DFT results

| Crystal | Symmetry | Functional | Remark | net magnetization [μB per atom] |
|---|---|---|---|---|
| NaPb5Tl5 | No. 8 | r2SCAN meta-GGA | - | 0.00 |
| K2TiHF7 | P21/m | r2SCAN+U+rVV10 | - | 0.00 |
| BaLiTe3Y | No. 63 | r2SCAN meta-GGA | - | 0.00 |
| AgBaIn4 | No. 63 | r2SCAN+rVV10 | - | 0.00 |
| PbS4Sc2 | No. 62 | HSE06 hybrid DFT | - | 0.00 |
| Sr2Nb2O7 (strontium pyroniobate) | No. 2 | r2SCAN meta-GGA | - | 0.00 |
| Au3Ba2Si | No. 69 | r2SCAN+rVV10 | - | 0.00 |
| Ag4Hg | No. 87 | r2SCAN meta-GGA | - | 0.00 |
| GdNaO4Ti | No. 57 | r2SCAN+U | - | 0.00 |
| Bi2SiO5 (bismuth metasilicate) | No. 15 | HSE06 hybrid DFT | - | 0.00 |
| CoNiO12V4 | No. 5 | r2SCAN+U | the magnetic order is undecided | 0.28 |
| LiPd5 | C2/m | r2SCAN meta-GGA | the magnetic order is undecided | 0.20 |